Calculated properties

Compound; Symmetry; System; Method; Remark; Result
trigonal La3P2S; P-3m1; -; LDA; doubtful; density of states within about 0.4 eV of the Fermi level 0.301 states/eV per atom
orthorhombic AgGaSTe; I2_12_12_1; selenium at the tellurium position (Se_Te), 1/8 substitution; r2SCAN; -; "lattice constant a 5.849 Å; lattice constant b 6.254 Å; lattice constant c 11.10 Å; mean distance from the doped site to its 4 nearest neighbours 2.555 Å; change in volume per atom -1.396 %"